Simulation summary

Q: What does DFT (r2SCAN) give for lattice diffusion of Hf in Cu (remark: this method missed its lab check)?
A: The energy of substitutional Hf above the most favourable Hf configuration there is 0.00 eV and the excess energy of the Hf_Cu–V_Cu defect complex over the most favorable Hf state there is 0.95 eV.

Q: What does DFT-PBEsol give for hafnium diffusion along the coincidence-site-lattice interface between copper (111) and titanium-terminated TiN(111) (lattices matched 4:3 by surface cells, in-plane rotation 30°, TiN lattice strained to fit by -2.4% and -2.4%) (remark: the same calculation in r2SCAN missed its lab check; an idealized interface)?
A: The energy of substitutional Hf above the most favourable Hf configuration there is 0.00 eV, the excess energy of the Hf_Cu–V_Cu defect complex over the most favorable Hf state there is 0.52 eV and the E(Hf interstitial or interstitialcy) − E(most stable Hf state there) is 0.63 eV.